Simulation summary

zirconium(III) nitride (ZrN) in No. 225, relaxed [111] tensile loading at a fixed hydrostatic pressure of −2 GPa, stress and strain measured from equilibrium at that pressure | DFT-PBEsol (remark: past the first instability in r2SCAN) | true stress at 20% tensile strain 59.9 GPa | true stress at 22.5% tensile strain 65.9 GPa | true stress at 25% tensile strain 71.3 GPa | true stress at 27.5% tensile strain 76.0 GPa | true stress at 30% tensile strain 80.1 GPa | true stress at 32.5% tensile strain 83.7 GPa
(Na, Ga)-codoped w-ZnO with Na on 16.7% and Ga on 16.7% of cation sites, zero stress, one Zn32Na8Ga8O48 SQS supercell, coherent switching path through the planar layered-hexagonal structure | DFT-PBEsol (remark: the same calculation in r2SCAN+rVV10 missed its lab check; real films switch at far lower fields) | intrinsic coercive field from max. dE/dP along the path, forward switching 15.8 MV/cm | intrinsic coercive field from the maximum slope of the switching path, backward 15.8 MV/cm